Calculated properties

Task: estimate the PBEsol result for LiO (Pnma).
Answer: formation energy -1.4 eV atom⁻¹
Experiment gives LiO (P63/mmc) a formation enthalpy of -1.645 eV/atom (298 K).

Task: estimate the r2SCAN result for Cs2 Ge1 Se4 Sn1 Sr1 (Cm).
Answer: formation energy -1.2 eV atom⁻¹

Task: estimate the PET-OMat-S (machine-learned potential) result for Se1 Te2 Zr3 (Cmcm).
Answer: formation energy -1.0 eV atom⁻¹

Task: estimate the r²SCAN+rVV10 result for a 2D form of Cr3CoTe8 (chromium cobalt telluride) (C2/m) (1L).
Answer: formation energy -0.2 eV atom⁻¹

Q: What does vdW-DF give for intermetallic Rh5Pd (P4/mmm) (remark: doubtful: it includes the strain energy of another functional's geometry)?
A: The formation energy is 0.1 eV atom⁻¹.

Q: What does r2SCAN give for Sc6NiPt3Cu6 (P-6)?
A: The formation energy is -0.6 eV atom⁻¹.

Task: estimate the SevenNet-0 (machine-learned potential) result for Ag2 K10 O4 Pd1 Pt1 (I4/mmm).
Answer: formation energy -0.8 eV atom⁻¹

Q: What does rVV10 give for Mo2 S2 Se1 Te1 (R3m)?
A: The formation energy is -0.6 eV atom⁻¹.